Computed values

compound, symmetry, case, theory, remark, result, lab value
Cs2LiLuCl6, "R-3m, #166", +2.4% uniaxial strain along [11-20], DFT (LDA), -, lattice constant c 35.22 Å; density 4.184 g/cm³; mean distance to the nearest neighbour 2.685 Å; shortest distance from Cl to its first shell of neighbours 2.404 Å; longest distance from Cl to its first shell of neighbours 2.624 Å; mean transverse strain -0.634 %, -
SiO2, "I41/amd, #141", -, AM05, -, formation energy -2.66 eV/atom, "SiO2 (alpha, P3121): formation enthalpy = -910.94 kJ/mol (298 K)"
Ge7C, R3, -, DFT (LDA), -, density 6.075 g/cm³; mean distance to the nearest neighbour 2.166 Å; lattice constant a 9.125 Å; lattice constant c 5.918 Å; mean distance from the C site to its 4 nearest neighbours 2.038 Å, -
La2InGaO6, "R3, #146", -, DFT-PBEsol, -, bulk modulus 136 GPa, -
MoReTe4, "P-6m2, #187", -, DFT-r2SCAN, -, magnetic moment 0.16 μB/atom, -
olivine LiMnAsO4, -, -0.5% uniaxial strain along [001], DFT-PBE, not the ground state, "hole mass (harmonic mean over directions) 2.192 m_e; largest spin moment on one atom 4.136 μB; energy relative to the unstrained cell 0.120 meV/atom; uniaxial stress, positive in tension -0.676 GPa", -
InCuGa2O4, "P-6m2, #187", -, MACE-MPA-0 (machine-learned potential), without LO-TO splitting, highest zone-center phonon 670 cm-1, -
GaAl2B2N5, "R3m, #160", -3.6% uniaxial strain along [0001], DFT-PBE, -, lowest optical phonon at the zone centre (negative if imaginary) 112.0 cm⁻¹; mean electronic relative permittivity 4.980; long-wavelength refractive index (mean over directions) 2.232; birefringence (extraordinary less ordinary index) -0.086, -
Sr5V5Si6, Cm, -, DFT-PBEsol, -, density 3.831 g/cm³; mean distance to the nearest neighbour 2.504 Å; lattice constant a 11.16 Å; lattice constant b 11.65 Å; lattice constant c 7.773 Å; β of the conventional cell 132.4 °, -
FeCo2NiB4, "Pm, #6", -, revPBE, -, magnetic moment 0.05 μB/atom, -
In3AlSb2As2, "C2, #5", -, DFT-r2SCAN, -, shortest distance from In to its first shell of neighbours 2.655 Å; longest distance from In to its first shell of neighbours 2.831 Å, -
CaZrAg2Pb2, "P-62m, #189", -, DFT-PBE, -, volume 24.3 Å³/atom, -